First-principles data

1. clean 2×1 surface of pseudomorphic Si0.25Ge0.75(001) with the Si in-plane lattice parameter (in-plane strain −3.0%), reaction Si2H6(g) → Si2H5* + H* (dissociative adsorption) at the two atoms of one dimer (bare Si and bare Si), A = 2.36 nm² per surface cell: r2SCAN+rVV10 (remark: one random arrangement of the alloy) transition-state interatomic distance of the Si–Si bond made in the reaction 2.79 Å, d(H–Si) at the TS (bond formed) 1.59 Å, transition-state interatomic distance of the Si–H bond broken in the reaction 1.74 Å, lower bound on the imaginary frequency of the transition state 141 1/cm
2. interstitial La in amorphous Ga2O3, total cell charge +3, mean over cells of the lowest-energy site: r2SCAN meta-GGA (remark: this method missed its lab check; a learned potential made the glass) distance from La to its nearest neighbor 2.30 Å
3. gaseous Mo(NtBu)2Cl2, name: bis(tert-butylimido)dichloromolybdenum: ωB97M-V//ωB97X-D3(BJ) N 2p contribution to the orbital from which the electron is removed in vertical ionisation 68 %, C 2p contribution to the orbital from which the electron is removed in vertical ionisation 12 %, Cl 3p contribution to the orbital from which the electron is removed in vertical ionisation 7 %, Mo 4d contribution to the orbital from which the electron is removed in vertical ionisation 6 %, RMS radius of the orbital vacated by vertical ionization 2.2 Å
4. monoclinic gallium oxide, Al on the Ga site, Ga(tet) site, q = 0, N_def = 1e20 cm⁻³: PBEsol (partly with r2SCAN force constants) + T-matrix and Boltzmann transport (remark: the same calculation in r2SCAN missed its lab check) avg. phonon-defect scattering rate (ΔIFC only, f = 1.5 THz) 0.047 ns⁻¹, avg. phonon-defect scattering rate (ΔIFC only, f = 2 THz) 0.21 ns⁻¹, avg. phonon-defect scattering rate (ΔIFC only, f = 3 THz) 1.3 ns⁻¹, avg. phonon-defect scattering rate (ΔIFC only, f = 4 THz) 7.4 ns⁻¹, avg. phonon-defect scattering rate (ΔIFC only, f = 6 THz) 21 ns⁻¹
5. zinc-blende Si0.5Ge0.5, Ge vacancy adjacent to the Si vacancy, an ordered alloy, charge -1, spin 1/2, about C1 symmetry, nucleus: Ge with 3 Si at 2.39 to 2.41 Å, with the most spin: DD-PBE0 on HSE06 geometries (remark: the ground state is unsure; sensitive to the k-mesh; rough, as it's sensitive to the k-mesh; the isotropic part lacks core polarization) isotropic ⁷³Ge hyperfine constant -81.0 MHz, anisotropic ⁷³Ge hyperfine coupling constant b (A∥ = a + 2b) -10.0 MHz
6. hexagonal La2O3 (space group P-3m1), interstitial Ru, in the lowest form on its migration path: HSE06 hybrid DFT (remark: not checked against measurements) Ω_rel for q = +1 with EF at the valence-band maximum 11.3 Å^3, defect relaxation volume in charge state +1 at EF = E_CBM 12.1 Å^3
7. otherwise hydrogen-covered silicon (001)-(2×1) surface with SB steps in the nonrebonded configuration, reaction SiH3Cl(g) → SiH3* + Cl* (dissociative adsorption) at two neighbouring atoms of a step's edge (bare Si and bare Si), A = 4.73 nm² per surface cell: HSE06-D3(BJ)//r2SCAN+rVV10 (remark: not checked against measurements) adsorption energy of the reactant before it reacts (negative values mean binding) -0.45 eV, energy of the product relative to the separated reactants -2.53 eV
8. Na2AuSn3 (space group P6_3/mmc, no. 194), relaxed using the r2SCAN functional: PBEsol + Boltzmann transport with a constant mean free path (remark: not checked against measurements) [ρ(B) − ρ(0)]/ρ(0) (orbital, B ⊥ J, mean of three axes, Bλ = 100 T nm) 6.4 %, [ρ(B) − ρ(0)]/ρ(0) (orbital, B ⊥ J, mean of three axes, Bλ = 1000 T nm) 140 %, relative resistivity change from orbital motion in a longitudinal magnetic field, averaged over three axes at Bℓ = 100 T nm 3.2 %, relative resistivity change from orbital motion in a longitudinal magnetic field, averaged over three axes at Bℓ = 1000 T nm 40 %